Calculated properties

compound & space group & system & theory & remark & result \\
\hline
HfCdMg2 & P4/mmm & - & HSE06 & without LO-TO splitting & maximum zone-center phonon frequency (no LO-TO splitting) 275 cm^-1 \\
C18H10F6 & P-1 & P = 2 GPa & r²SCAN & - & calculated min. direct gap 1.383 eV \\